First-principles data

formula; symmetry; system; theory; result
WB4; Immm, #71; -; PET-OMat-S (machine-learned potential); formation energy -0.08 eV/atom
rutile VO2; P42/mnm; spins ferromagnetic; HSE06; net magnetic moment 0.33 μB/atom
ZrCo6Ge3Si3; P-6m2, #187; -1% isotropic strain within the (0001) plane; SevenNet-l3i5 (machine-learned potential); "energy relative to the unstrained cell 2.765 meV/atom; mean in-plane stress, positive in tension -3.559 GPa"
Sr2PtTeO6; I4/m, #87; -; SevenNet-l3i5 (machine-learned potential); formation energy -1.63 eV/atom